Compound	Symmetry	Case	Method	Result
Sb$_2$Te$_2$S	#160	-	r2SCAN+rVV10	compression modulus 32 GPa
TiNbTe	P4/nmm	spin-orbit: if heavy	Eliashberg theory (on r2SCAN's linear response, with PBEsol's spin-orbit correction)	coherence length ξ of the defect-free superconductor 151 nm; superconducting gap variation across the Fermi surface (r2SCAN, SOC-corrected where applicable) 97 %; electron–phonon coupling constant times mean square phonon energy (r2SCAN, including any spin–orbit correction) 215 meV²
ZnGeTeO$_6$	#150	-	r2SCAN meta-GGA	lattice contribution to the thermal conductivity along a at 300 K (Boltzmann transport, r2SCAN functional) 6.47 W/m·K; b-axis lattice thermal conductivity at 300 K from the Boltzmann transport equation with r2SCAN 6.47 W/m·K; κ$_L$,c(300 K) from DFT (r2SCAN) + phonon BTE 7.72 W/m·K; phonon mean free path at 50% cumulative lattice thermal conductivity at 300 K (BTE, r2SCAN) 64.7 nm; isotopically pure average lattice thermal conductivity at 300 K (r2SCAN, BTE) 6.99 W/m·K; proportion of heat-carrying phonon scattering due to four-phonon interactions in an r2SCAN BTE calculation at 300 K 3.6 %
InGaAl5Sb6As	P1	-	r2SCAN with the gap of HSE06, with independent particles	maximum refractive index over all polarization directions at a wavelength of 1310 nm 3.38
CsTlBr3	Fm-3m	-	Boltzmann transport at a constant relaxation time (r2SCAN's bands fitted to HSE06's, with spin-orbit coupling)	Seebeck coefficient at 600 K and an electron concentration of 10²¹ cm⁻³ in the constant relaxation time approximation -37 uV/K; inertial (conductivity) effective mass at 10²¹ holes/cm³ and 600 K 0.50 m0; Seebeck coefficient at 600 K and a hole concentration of 10²¹ cm⁻³ in the constant relaxation time approximation 54 uV/K; n-type power factor anisotropy at 600 K (best-axis peak over worst-axis value at the same doping) 1.0; ratio of the maximum p-type power factor along the best axis to the worst-axis power factor at the same carrier concentration and 600 K 1.0; n-type Fermi surface complexity factor N$_v$*K* (10²¹ cm⁻³, 600 K) 2.0
Ti$_4$Ca$_5$O$_{13}$	#36	-	r2SCAN meta-GGA	magnetic moment per atom 0.00 μB per atom
Ba$_3$P	#162	-	r2SCAN+rVV10	atomic volume 53.6 A^3/atom
PdSr$_3$O$_4$	#62	-	HSE06 hybrid DFT	theoretical bandgap energy 3.55 eV
Fe4CoNi5	P4/m	-	r2SCAN meta-GGA	atomic volume 11.0 A^3/atom
PbZrO3	R3m	(02-21) surface	r2SCAN meta-GGA	E$_{surf}$ 1.08 J/m2
SnAl$_6$Ba$_2$Te$_{12}$	#85	-	r2SCAN meta-GGA	magnetic moment per atom 0.00 μB per atom
dimorphite (tetraarsenic trisulfide)	-	-	r2SCAN+rVV10	formation energy -0.12 eV/atom